DFT results

crystal & space group & theory & result \\
\hline
Sr$_{3}$Ni$_{4}$P$_{4}$ & #71 & r²SCAN & average Bader charge of Sr 1.36 e; average Bader charge of Ni -0.09 e; average Bader charge of P -0.92 e \\
YPt$_{2}$Al$_{5}$ & #71 & r²SCAN & average Bader charge of Y 1.79 e; average Bader charge of Pt -4.37 e; average Bader charge of Al 1.39 e \\
pyrite-type PbO$_{2}$ & #205 & r²SCAN & average Bader charge of Pb 2.18 e; average Bader charge of O -1.09 e \\
Mn$_{9}$Te$_{8}$ & #1 & r2SCAN+rVV10 & average Bader charge of Mn 0.79 e; average Bader charge of Te -0.88 e \\
KPbLaCl6 & P42nm & r2SCAN+rVV10 & average Bader charge of K 0.86 e; average Bader charge of Pb 1.38 e; average Bader charge of La 2.14 e; average Bader charge of Cl -0.73 e \\
Ti$_{2}$V$_{2}$Zn & #139 & r²SCAN & average Bader charge of Ti 0.93 e; average Bader charge of V -0.35 e; average Bader charge of Zn -1.14 e \\
Y$_{10}$Sn$_{3}$Sb$_{3}$ & #189 & r²SCAN & average Bader charge of Y 1.32 e; average Bader charge of Sn -2.28 e; average Bader charge of Sb -2.12 e \\
KLiReF$_{6}$ & #163 & r²SCAN & average Bader charge of K 0.92 e; average Bader charge of Li 0.92 e; average Bader charge of Re 2.52 e; average Bader charge of F -0.73 e \\
Pd$_{8}$Se$_{2}$S & #12 & r²SCAN & average Bader charge of Pd 0.07 e; average Bader charge of Se -0.11 e; average Bader charge of S -0.35 e \\
Ba$_{3}$In$_{2}$NpO$_{9}$ & #164 & r2SCAN+U & average Bader charge of Ba 1.60 e; average Bader charge of In 1.97 e; average Bader charge of Np 2.77 e; average Bader charge of O -1.28 e \\
Sc6Pt13In4 & Im-3m & r²SCAN & average Bader charge of Sc 1.69 e; average Bader charge of Pt -0.96 e; average Bader charge of In 0.58 e \\
Zr4IrGa & P4/mcc & r²SCAN & average Bader charge of Zr 0.97 e; average Bader charge of Ir -2.26 e; average Bader charge of Ga -1.60 e \\
Ta3Ir4Ga & Pmmm & r²SCAN & average Bader charge of Ta 1.39 e; average Bader charge of Ir -1.19 e; average Bader charge of Ga 0.58 e \\
Ta$_{4}$VFe$_{3}$ & #47 & r²SCAN & average Bader charge of Ta 0.55 e; average Bader charge of V 0.29 e; average Bader charge of Fe -0.83 e \\
MnZr$_{6}$Cl$_{15}$ & #229 & r2SCAN+rVV10 & average Bader charge of Mn -1.80 e; average Bader charge of Zr 1.98 e; average Bader charge of Cl -0.67 e \\
NiRhBi2 & P-3m1 & r²SCAN & average Bader charge of Ni -0.12 e; average Bader charge of Rh -0.53 e; average Bader charge of Bi 0.33 e \\
Ba$_{2}$CaAu$_{4}$Sn$_{3}$ & #115 & r²SCAN & average Bader charge of Ba 1.30 e; average Bader charge of Ca 1.36 e; average Bader charge of Au -1.07 e; average Bader charge of Sn 0.11 e \\
Ba3CdTc2O9 & P-3m1 & r²SCAN & average Bader charge of Ba 1.60 e; average Bader charge of Cd 1.37 e; average Bader charge of Tc 2.29 e; average Bader charge of O -1.20 e \\
NaTl$_{3}$Pu$_{2}$Se$_{6}$ & #12 & r2SCAN+rVV10 & average Bader charge of Na 0.86 e; average Bader charge of Tl 0.56 e; average Bader charge of Pu 1.80 e; average Bader charge of Se -1.02 e \\
C$_{9}$H$_{10}$ClNO & #2 & r2SCAN+rVV10 & average Bader charge of C 0.19 e; average Bader charge of H 0.11 e; average Bader charge of O -1.24 e; average Bader charge of N -1.32 e; average Bader charge of Cl -0.28 e \\
BaCaTiO$_{4}$ & #11 & r²SCAN & average Bader charge of Ba 1.60 e; average Bader charge of Ca 1.58 e; average Bader charge of Ti 2.14 e; average Bader charge of O -1.33 e \\
SrMg2 & Fd-3m & r²SCAN & average Bader charge of Sr 1.18 e; average Bader charge of Mg -0.59 e \\
IrCu$_{4}$Zn$_{5}$ & #123 & r²SCAN & average Bader charge of Ir -0.78 e; average Bader charge of Cu -0.14 e; average Bader charge of Zn 0.27 e \\
La2Pd2Ga & P4/mbm & r²SCAN & average Bader charge of La 1.43 e; average Bader charge of Pd -1.12 e; average Bader charge of Ga -0.60 e \\